Computed values

At the DD-RSH-CAM level, rhombohedral Ni3ZnO7 (R-3) (+2% biaxial strain in (0001), no Poisson relaxation) shows a calculated band gap of 2.78 eV. At the DFT-LDA level, triclinic C7H6N4S (P-1) (at 1.5 GPa) shows a calculated band gap of 1.71 eV. At the GGA-PBEsol level, MnFeCo4Ga2 (P4/mmm) shows a calculated band gap of 0.00 eV. At the HSE level, trigonal Sn2As2Te5 (P3m1) (P3m1-ordered, unlike-pair fraction 36%) shows a calculated band gap of 0.00 eV. At the HSE12 level, trigonal AuNi2InSn4 (P-3m1) ((11-20) in-plane biaxial strain of +0.5%) shows a calculated band gap of 0.00 eV. At the LAK level, MoSi2-type Ti2Pd (I4/mmm) (+1.5% uniaxial strain along [001]) shows a calculated band gap of 0.00 eV. According to GGA-PBEsol, tetragonal Ba4Bi2S (I4/mmm) (at 4.5 GPa) has a calculated band gap of 0.23 eV. At the HSE level, monoclinic Mg2Au3Ag4 (C2/m) (at 20 GPa) shows a calculated band gap of 0.00 eV. According to r2SCAN+D3(BJ), CO2 (Pa-3) (at 2 GPa) has a calculated band gap of 7.74 eV. At the HSEsol level, rhombohedral SnSb3 (R-3m) shows a calculated band gap of 0.00 eV. According to HSE, tetragonal BaLaFeNbO6 (I-4) has a calculated band gap of 0.00 eV. At the HSE level, a sheet of SnMoS4 shows a calculated band gap of 0.20 eV. According to r²SCAN, Nb2SiC (P63/mmc) (-1% biaxial strain in the (0001) plane) has a calculated band gap of 0.00 eV. At the HSE06+D3(BJ) level, C4N4O4Ge (P21/c) shows a calculated band gap of 6.71 eV. At the evGW0@r2SCAN level, tetragonal Mg2SnSe4 (I-42m) shows a calculated band gap of 3.52 eV. According to HSE, c-Zr3N4 (I-43d) has a calculated band gap of 1.58 eV. When it is measured, the band gap is 1.6 eV (cubic Th3P4 type, direct; spectroscopy combined with theory, soft X-ray spectroscopy). At the DFT-LDA level, SnPt2MoSe8 (P2/m) shows a calculated band gap of 0.00 eV. At the GGA-PBEsol level, orthorhombic Ta3W3Ti2 (Immm) (at 16 GPa) shows a calculated band gap of 0.00 eV. According to GGA-PBEsol, Ba3P2O2S6 (P-3m1) has a calculated band gap of 1.86 eV. According to HISS, Ag3Zn8 (C2/m) has a calculated band gap of 0.00 eV. At the evGW0@r2SCAN level, kyanite (Al2SiO5) (ε_[010] = -1.5%, uniaxial) shows a calculated band gap of 9.16 eV. As measured, unstrained Al2SiO5 (kyanite, P-1) has a band gap of 9.4 eV (300 K, normal-incidence specular reflectance). According to HSE, orthorhombic ThTlCuSe3 (Cmcm) has a calculated band gap of 2.44 eV. At the HISS level, hexagonal Ba2PdNiSb2 (P-6m2) shows a calculated band gap of 0.00 eV. According to r²SCAN, monoclinic Mg3Al2P4 (C2/c) (at 6 GPa) has a calculated band gap of 1.55 eV. According to HSE, tetragonal MgLi2SiSe4 (I-42m) has a calculated band gap of 3.36 eV. According to M05-2X, Sn3Ge3STe5 (Cm) (remark: doubtful) has a calculated band gap of 2.10 eV. According to HSE, tetragonal TaW2Mo5 (P4/mmm) has a calculated band gap of 0.00 eV. At the GGA-PBEsol level, Pb6CdS7 (I4/mmm) (+1% biaxial strain in the (001) plane, other dimensions held) shows a calculated band gap of 0.51 eV. According to HSE12, tetragonal CuAl3In2Se8 (P-4) has a calculated band gap of 1.98 eV. At the rMS-RPBEl level, cubic UAu4Al (F-43m) shows a calculated band gap of 0.00 eV. According to HSE, orthorhombic Cu2ZnGeS4 (Ama2) ((001) in-plane biaxial strain of -1%) has a calculated band gap of 1.69 eV. When unstrained Cu2ZnGeS4 (orthorhombic, Pmn21) is measured, the band gap is 2.0 eV. According to r²SCAN, orthorhombic InAl7N2As6 (Pmm2) has a calculated band gap of 0.00 eV.